Computed values

With PBEsol, we obtain for a (1 0 0)-oriented surface of Rh3In (space group Pmmn, orthorhombic) (slab thickness = 6.8 Å) a density of electronic states g(E) within roughly 0.2 eV on either side of the Fermi level of 1.332 states/eV per atom.
With mBEEF, we obtain for a two-dimensional (2D) nanosheet of Y2GeCl2 (space group P-3m1, trigonal) (2L) an E_vac − E_VBM of 4.5 eV.